Simulation summary

crystal & space group & case & theory & remark & enthalpy of formation [eV atom⁻¹] & observed \\
\hline
Ga4Te2SeS & - & two-dimensional (2D) nanosheet & PBEsol & - & -0.40 & - \\
tetragonal Cd3S2Se & I-4m2 & - & LDA & - & -0.62 & - \\
monoclinic RuPdNi2Ge4 & Pm & - & PBE & doubtful: it includes the strain energy of another functional's geometry & -0.29 & - \\
orthorhombic strontium stannate & Pnma & - & SevenNet-l3i5 (machine-learned potential) & - & -2.22 & - \\
TaWS4 & P-3m1 & - & MACE-MPA-0 (machine-learned potential) & doubtful: it includes the strain energy of another functional's geometry & -0.91 & - \\
Nb6AlAs & Pm-3 & - & PBE+D2 & doubtful: it includes the strain energy of another functional's geometry & -0.25 & - \\
tetragonal WSi2 & I4/mmm & - & LDA & - & -0.43 & formation enthalpy -92 kJ/mol (MoSi2-type, C11b, 298 K) \\
MoCrC2Se2 & P2/m & - & PBE & doubtful: it includes the strain energy of another functional's geometry & 0.60 & - \\
trigonal TaSi2C3 & P3m1 & - & r2SCAN+rVV10 & - & 0.46 & - \\
CdNiO2 & P3m1 & - & PBEsol & - & -0.69 & - \\
cubic GeAl2O4 & Fd-3m & - & PBEsol & - & -2.37 & - \\
Mo2S3Te & P3m1 & - & LDA & doubtful: it includes the strain energy of another functional's geometry & -0.84 & - \\
Sr2MnMoO6 & P21/c & - & PBE+U & - & -2.68 & - \\
Ba3Si2 & P43212 & - & LDA & - & -0.44 & - \\
orthorhombic ordered PbS0.5Se0.5 & Pmm2 & - & revPBE & - & -0.60 & - \\
rhombohedral ZnGeSe2 & R-3m & - & PBE & - & -0.31 & - \\
Pd2SiGe & Pmc21 & - & PBEsol & - & -0.53 & - \\
Tb3Ni5Ga & Imma & - & PBE & - & -0.43 & - \\
tetragonal ordered Sc0.6Al0.4N & I4/mmm & - & PBEsol & - & -1.67 & - \\
rhombohedral Hg5SSe2Te2 & R3m & - & PBEsol & - & -0.16 & - \\
monoclinic TiVSn2S8 & C2/m & - & r²SCAN & doubtful: it includes the strain energy of another functional's geometry & -0.81 & - \\
monoclinic Co2Ni2SiGe3 & Pm & - & PBE & - & -0.28 & - \\
monoclinic BAlN2 & Cm & - & SevenNet-0 (machine-learned potential) & - & -1.03 & - \\
tetragonal MgTiCo6C2 & P4/mmm & - & PBEsol & - & -0.22 & - \\